Computed values

| compound | space group | system | theory | remark | defect formation energy [eV] |
|---|---|---|---|---|---|
| Ti4Ni2P3 | Amm2, orthorhombic | neutral missing titanium atom (site 2 of 3), 36-atom host supercell, chemical potentials taken from the elemental phases | OFR2 | doubtful: it includes the strain energy of another functional's geometry | 2.0 |
| Cd4SeTe3 | P-4m2 | neutral Se vacancy, 32-atom cell, from the pure elements | GGA-PBEsol | - | 2.6 |
| RbTe | Pbam, orthorhombic | neutral tellurium self-interstitial, 32-atom supercell, Te-rich conditions | PET-OMat-S (machine-learned potential) | - | 0.5 |
| HfSnS2Te2 | P3m1, trigonal | neutral missing tellurium atom (site 2 of 4), 36-atom host supercell, chemical potentials taken from the elemental phases | MACE-MPA-0 (machine-learned potential) | doubtful: it includes the strain energy of another functional's geometry | 2.1 |
| Ni4Ga3Ge | R3, rhombohedral | neutral gallium-on-nickel antisite (next to 6 Ga, 1 Ge and 6 Ni), 32-atom host supercell, chemical potentials taken from the elemental phases | r²SCAN | - | 2.1 |
| Hf3ZrC4 | P4/mmm, tetragonal | neutral missing carbon atom (next to 5 Hf and 1 Zr), 32-atom host supercell, chemical potentials taken from the elemental phases | BEEF-vdW | doubtful: it includes the strain energy of another functional's geometry | 1.5 |
| MgAl4O7 | C2/c | neutral Al interstitial, 48-atom cell, from the pure elements | PBEsol+D3 | doubtful: it includes the strain energy of another functional's geometry | 3.8 |
| MgAu6Zn5 | C2/m, monoclinic | neutral nitrogen interstitial, 24-atom host supercell, chemical potentials taken from the elemental phases | SCAN+rVV10 | doubtful: it includes the strain energy of another functional's geometry | 1.7 |
| Pd2Ag2Al | I4/mmm, tetragonal | neutral missing palladium atom, 25-atom host supercell, chemical potentials taken from the elemental phases | GGA-PBEsol | - | 1.9 |
| Sc7P3 | P63mc, hexagonal | neutral missing scandium atom (site 1 of 3), 40-atom supercell, Sc-rich conditions | WC | doubtful: it includes the strain energy of another functional's geometry | 2.8 |
| MgScNi4 | F-43m, cubic | neutral missing magnesium atom, 24-atom host supercell, chemical potentials taken from the elemental phases | SevenNet-0 (machine-learned potential) | - | 1.5 |
| Cu3PS4 | P-43m, cubic | neutral sulfur-on-phosphorus antisite, 32-atom host supercell, chemical potentials taken from the elemental phases | r²SCAN | - | 2.6 |
| Nb2W2S3Se5 | Pm, monoclinic | neutral missing tungsten atom (next to 2 S and 4 Se), 24-atom host supercell, chemical potentials taken from the elemental phases | HSE06+D3(BJ) | doubtful: it includes the strain energy of another functional's geometry | 4.4 |
| InGa2AlAs4 | C2/m, monoclinic | neutral aluminum-on-gallium antisite, 32-atom host supercell, chemical potentials taken from the elemental phases | HSE | doubtful: it includes the strain energy of another functional's geometry | -0.6 |
| Sn2Pt2S7Te | Cm, monoclinic | neutral missing sulfur atom (site 1 of 5), 24-atom host supercell, chemical potentials taken from the elemental phases | MS2 | doubtful: it includes the strain energy of another functional's geometry | 1.8 |
| Sc2PtSn | P21/m, monoclinic | neutral missing platinum atom, 32-atom host supercell, chemical potentials taken from the elemental phases | r²SCAN | - | 3.5 |
| Mg3Zn3S4Te2 | P3m1, trigonal | neutral missing magnesium atom (site 3 of 3), 36-atom host supercell, chemical potentials taken from the elemental phases | GGA-PBEsol | - | 2.2 |
| In4Ga4S3Se5 | P3m1 | neutral Ga interstitial, 48-atom cell, from the pure elements | r2SCAN+D3(BJ) | doubtful: it includes the strain energy of another functional's geometry | 1.7 |
| Pd2Se3 | R-3c, rhombohedral | neutral palladium-on-selenium antisite, 30-atom supercell, Se-rich conditions | GGA-PBEsol | - | 2.1 |
| Mg3ScPt12 | P4/mmm, tetragonal | neutral scandium-on-magnesium antisite (site 1 of 2), 32-atom host supercell, chemical potentials taken from the elemental phases | PET-MAD-S 1.6 (machine-learned potential) | - | -2.1 |
| Ru4Zn2GaGe | P4/mmm, tetragonal | neutral missing gallium atom, 32-atom host supercell, chemical potentials taken from the elemental phases | r²SCAN | - | 4.0 |
| Ag3In2GaSe6 | C2, monoclinic | neutral indium-on-silver antisite (site 1 of 4), 24-atom host supercell, chemical potentials taken from the elemental phases | DFT-LDA | doubtful: it includes the strain energy of another functional's geometry | 0.2 |
| Hf2WGa2 | P4/mbm, tetragonal | neutral hafnium-on-gallium antisite, 30-atom host supercell, chemical potentials taken from the elemental phases | r²SCAN | - | 3.6 |
| NbVI6 | P-31m, trigonal | neutral argon interstitial, 24-atom host supercell, chemical potentials taken from the elemental phases | r2SCAN+D3(BJ)-ATM | - | 1.6 |
| MgZnO2 | P63mc, hexagonal | neutral missing oxygen atom (next to 1 Mg and 3 Zn), 32-atom host supercell, chemical potentials taken from the elemental phases | r²SCAN | - | 4.8 |
| Zr5CSb3 | P63/mcm, hexagonal | neutral missing zirconium atom (17-fold site), 36-atom host supercell, chemical potentials taken from the elemental phases | HSE | doubtful: it includes the strain energy of another functional's geometry | 2.8 |
| Ca3Cu2Zn2P4 | P-3m1, trigonal | neutral hydrogen interstitial, 44-atom host supercell, chemical potentials taken from the elemental phases | GGA-PBEsol | doubtful | 0.4 |
| InAl3N3P | Pm, monoclinic | neutral missing aluminum atom (site 1 of 3), 32-atom host supercell, chemical potentials taken from the elemental phases | HSE | doubtful: it includes the strain energy of another functional's geometry | 6.8 |
| Hg2ZnO3 | Cmc21, orthorhombic | neutral missing zinc atom, 36-atom host supercell, chemical potentials taken from the elemental phases | r²SCAN | - | 6.2 |
| Ge7C | Imm2, orthorhombic | neutral missing germanium atom (site 5 of 7), 32-atom supercell, C-rich conditions | optPBE-vdW | doubtful: it includes the strain energy of another functional's geometry | 2.0 |
| NbMnRuIr | F-43m, cubic | neutral niobium-on-ruthenium antisite, 32-atom host supercell, chemical potentials taken from the elemental phases | HSE | doubtful: it includes the strain energy of another functional's geometry | 1.3 |
| TiAl3N4 | I4/mmm | neutral Al vacancy (site 1 of 2), 40-atom cell, from the pure elements | HSE | doubtful: it includes the strain energy of another functional's geometry | 0.1 |